When the reaction O-H* + SiMe3(NMe2) → O-SiMe3* + HNMe2 (first ligand exchange) on dried amorphous SiO2, with strained, exposed Si and 1.4 free OH per nm² (1.45 nm² cell) is calculated with r2SCAN+rVV10 (remark: one patch of a glass that a learned potential made), the length of the new Si-O bond in the product is 1.65 Å.
When a Zn atom (bonded to 4 O; 3.50 Å from the defect) at an O vacancy holding one H (charge -1; as H on metal; the missing O was bonded to 2 In and 1 Ga; nearest metals Ga at 2.0 Å, In at 2.6 Å, In at 2.9 Å, Ga at 2.9 Å and Zn at 3.3 Å) in InGaZnO₄ (amorphous, low density, 5.53 g/cm³) is calculated with LAK on r2SCAN geometries (remark: such values missed their lab check; a learned potential made the glass; metals trap two of the electrons, and in HSE06 such forms are almost never as stable as charge +1; the sign means little, as η is near 1), the quadrupole coupling C_Q of ⁶⁷Zn is 14.8 MHz.
When F⁻-mediated splitting of Al(OH)F(H₂O)-OAl(OH)₂(H₂O) (Al₂O₃ model cluster) at its Al–O bond under aqueous conditions (3 further explicit waters, etchant at 1 mol/L, a path on which the metal first binds the new group) is calculated with LC-ωPBE-D3(BJ)/SMD//B3LYP-D4 (remark: this method missed its lab check; includes the metal's uptake of water; the metal may hold too few waters; forms with a further bridge, which can be much lower, were left out), the Gibbs energy of the reactant complex relative to the separated reactants (25 °C) is 0.6 kJ/mol, the Gibbs energy of the first transition state relative to the separated reactants (Al-F forms and H transfer, 25 °C) is 10.3 kJ/mol, the Gibbs energy of the intermediate relative to the separated reactants (with the bond whole and a new group other than water on the metal, 25 °C) is -30.7 kJ/mol, the Gibbs energy of the second transition state relative to the separated reactants (Al-O breaks, 25 °C) is -5.1 kJ/mol and the Gibbs energy of the product complex relative to the separated reactants (25 °C) is -18.7 kJ/mol.
When Mg on Ga's site in beta-Ga2O3 in C2/m (on the 4i site with 6 O neighbours at a mean 2.00 Å) is calculated with DFT-HSE06 (remark: a lower state may be missing; the carriers may be the host's own; a charge may not be stable; the host's gap may be too narrow; not checked against measurements), the transition level above valence band (+1/0) is 0.46 eV and the transition level below conduction band (+1/0) is 3.76 eV.